| formula | case | method | remark | contribution of the assigned motion to the band [%] |
|---|---|---|---|---|
| hydroxylated (0001) surface of α-Al2O3 at a bridging OH coverage of 15.3 nm⁻² | band of the skeletal bend at C bonded to three C and Ru (the lower in wavenumber of 2 such; one mode per cell) at the reacting site after the step Ru(dmbd)(CO)3 → Ru(dmbd)(CO)2* + CO (dmbd = 2,3-dimethylbutadiene), cell area 1.4 nm² | r2SCAN+rVV10 | the product may have lower forms | 23 |
| amorphous InGaZnO4 with 6.9 OH per nm² | band of the Hf-O stretch of OH bonded to Hf and In (mixed with the In-O stretch of OH bonded to Hf and In; one mode per cell) at the reacting site after the step O-HfCl3* + H2O → O-HfCl2(OH)* + HCl (earlier: HfCl4 binds at O-H and loses Cl as HCl), 1.2 nm² cell | r2SCAN+rVV10 | one small patch, and a learned potential made the glass; other bonds also changed, which the equation doesn't show; the product may have lower forms; less sure, as it couples to atoms that were held | 50 |
| amorphous SiO2 with 4.1 OH per nm² | band of the rock of CH3 bonded to Si (mixed with the antisymmetric Si-C stretch of CH3 bonded to Si; the 3rd highest in wavenumber of 3 such; one mode per cell) at the reacting site after the step O-H* + SiMe3(NMe2) → O-SiMe2(NMe2)* + CH4, 1.5 nm² cell | r2SCAN+rVV10 | one small patch, and a learned potential made the glass; noisy force constants; the product may have lower forms | 53 |
| Si0.5Ge0.5(100) with OH bonded to each dimer's Si and H bonded to its Ge, alternating from side to side along the dimer row | band of the rock of CH3 bonded to Si (the highest in wavenumber of 3 such; 3 modes per cell) at the reacting site after the step O-H* + SiMe3(NMe2) → O-SiMe3* + HNMe2, cell area 1.2 nm² | r2SCAN+rVV10 | one random arrangement of the alloy; the product may have lower forms | 72 |
| (0001) face of beta-Si3N4 carrying 6.0 NH2 sites and 6.0 NH sites per nm² | band of the Si-N stretch of NH2 bonded to Si (mixed with the Si-N stretch of NH2 bonded to Hf and Si; 2 modes per cell) at the reacting site before the step N-HfCl2(NH2)* + NH3 → N-HfCl(NH2)2* + HCl (earlier: HfCl4 binds at N-H and loses Cl as HCl, then NH3 replaces the grafted group's Cl with NH2, releasing HCl), cell area 1.5 nm² | r2SCAN+rVV10 | less sure, as it couples to atoms that were held | 42 |
| p(2×2) buckled-dimer reconstruction of clean Ge(100) | band of the wag of CH2 bonded to C and N (mixed with the umbrella of CH3 bonded to C; 4 modes per cell) at the reacting site after the step Hf(NEtMe)4 → Hf(NEtMe)3* + NEtMe*, cell area 1.3 nm² | r2SCAN+rVV10 | the product may have lower forms | 59 |
| pristine Al(111) slab | band of the Al-Mo stretch of Mo bonded to four Al, two Cl and O (mixed with the motion of the slab's own bonds; one mode per cell) at the reacting site after the step MoO2Cl2 → MoOCl2* + O*, cell area 1.1 nm² | r2SCAN+rVV10 | the product may have lower forms; less sure, as it couples to atoms that were held | 46 |
| pristine Ta(110) slab | band of the bend of CH bonded to two C and two Ta (mixed with the C-C stretch of CH bonded to two C and two Ta; the 7th highest in wavenumber of 9 such; one mode per cell) at the reacting site after the step RuCp2 → Ru(C5H5)* + C5H5*, cell area 1.2 nm² | r2SCAN+rVV10 | the product may have lower forms | 48 |
| pristine Mo(110) slab | band of the bend of CH bonded to two C and two Mo (mixed with the C-C stretch of CH bonded to two C and Mo; the highest in wavenumber of 7 such; one mode per cell) at the reacting site before the step C5H5* + H* → CpH (earlier: CpH dissociates at a bond to H), cell area 1.1 nm² | r2SCAN+rVV10 | - | 66 |
| otherwise hydrogen-terminated 4H-SiC(11-20) surface | band of the C-Si stretch of SiH3 bonded to C (mixed with the motion of the slab's own bonds; one mode per cell) at the reacting site after the step SiH4(g) → SiH3* + H* (at two bonded surface atoms (bare Si and bare C)), cell area 1.1 nm² | r2SCAN+rVV10 | the product may have lower forms | 40 |
| pristine Ru(0001) slab | band of the rock of CH3 bonded to N (mixed with the N-C stretch of CH2 bonded to N and Ru; the higher in wavenumber of 2 such; one mode per cell) at the reacting site after the step NMe2* → MeN=CH2* + H* (earlier: NMe2 is adsorbed alone), cell area 1.0 nm² | r2SCAN+rVV10 | the product may have lower forms | 51 |
| Si(001)-2×1 with all other surface sites capped by H | band of the Si-Si stretch of SiH3 bonded to Si (mixed with the motion of the slab's own bonds; one mode per cell) at the reacting site after the step Si2H6(g) → SiH3* + SiH3* (at the two atoms of one dimer (bare Si and bare C)), cell area 2.4 nm² | r2SCAN+rVV10 | the product may have lower forms; less sure, as it couples to atoms that were held | 68 |
| hydroxylated monoclinic HfO2(-111), with 2.3 terminal OH and 2.3 bridging OH per nm² | band of the torsion of OH bonded to Hf (mixed with the Hf-O stretch of OH bonded to Hf; one mode per cell) at the reacting site before the step O-H* + GaEt3 → O-GaEt2* + C2H6, 1.3 nm² cell | r2SCAN+rVV10 | - | 62 |
| hydroxylated (0001) surface of hexagonal La2O3 with 10.0 OH groups per square nanometer | band of the La-O stretch of O bonded to Hf and three La (mixed with the La-O stretch of OH bonded to three La; the lower in wavenumber of 2 such; one mode per cell) at the reacting site after the step O-H* + O-HfCl3* → (O)2HfCl2* + HCl (earlier: HfCl4 binds at O-H and loses Cl as HCl), cell area 1.2 nm² | r2SCAN+rVV10 | one of several forms of this termination; the product may have lower forms; less sure, as it couples to atoms that were held | 44 |
| pristine Rh(111) slab | band of the rock of CH3 bonded to two Rh (the higher in wavenumber of 2 such; one mode per cell) at the reacting site before the step Me* + H* → CH4 (earlier: CH4 dissociates at a bond to H), cell area 1.0 nm² | r2SCAN+rVV10 | - | 79 |
| pristine W(110) slab | band of the rock of CH2 bonded to C and Ru (mixed with the rock of CH3 bonded to C; twist of CH2 bonded to C and Ru; the lower in wavenumber of 2 such; one mode per cell) at the reacting site after the step Ru(dmbd)(CO)3 → Ru(dmbd)(CO)2* + CO* (dmbd = 2,3-dimethylbutadiene), cell area 1.1 nm² | r2SCAN+rVV10 | the product may have lower forms | 52 |